Simulation summary

At the PBEsol on r2SCAN+rVV10 geometries level, perovskite CaTiO3 with 1 Nd for Ca and 1 Al for Ti in 8 formula units (one quasi-random cell, stress-free, space group P1, pseudocubic axes a ≤ b ≤ c) (remark: not checked against measurements) shows an average a-axis dynamical effective charge of titanium of 6.64 e, an average Born dynamical charge of Ti along b of 6.66 e, a mean titanium Born dynamical charge along c of 6.55 e, an average a-axis dynamical effective charge of aluminum of 3.93 e, an average Born dynamical charge of Al along b of 3.92 e and a mean aluminum Born dynamical charge along c of 3.89 e. According to PBEsol on r2SCAN+rVV10 geometries, perovskite BaTiO3 with 1 K for Ba and 1 Nb for Ti in 8 formula units (one quasi-random cell, stress-free, space group Cm, pseudocubic axes a ≤ b ≤ c) (remark: not checked against measurements) has an average a-axis dynamical effective charge of titanium of 6.24 e, an average Born dynamical charge of Ti along b of 6.24 e, a mean titanium Born dynamical charge along c of 6.17 e, an average a-axis dynamical effective charge of niobium of 8.00 e, an average Born dynamical charge of Nb along b of 8.00 e and a mean niobium Born dynamical charge along c of 7.77 e.